gas-phase formation of Nb(NH2NH)(CH3)3Cl and HCl from Nb(CH3)3Cl2 and N2H4 by protonolysis | transition-state theory with Eckart tunneling on PBE0-D3(BJ)//ωB97X-D3(BJ) (remark: the same calculation in ωB97M-V missed its lab check on rates; a lower saddle may exist; a far lower saddle may exist; another path may be far faster) | log10 of the rate constant in cm³ molecule⁻¹ s⁻¹ (100 °C, high-pressure limit): -18.3 | log10 of the rate constant in cm³ molecule⁻¹ s⁻¹ (200 °C, high-pressure limit): -17.5 | log10 of the rate constant in cm³ molecule⁻¹ s⁻¹ (300 °C, high-pressure limit): -16.9 | log10 of the rate constant in cm³ molecule⁻¹ s⁻¹ (400 °C, high-pressure limit): -16.5